Calculated properties

Pb monomer on monolayer WS<sub>2</sub>
functional: r2SCAN+rVV10
distance to the nearest S atom (at the easiest hop's saddle): 3.08 Å
height above the clean surface's outermost atom (at the easiest hop's saddle): 2.64 Å
Bader charge (at the easiest hop's saddle): 0.27 e
magnitude of its Hirshfeld spin moment (at the easiest hop's saddle): 1.45 μB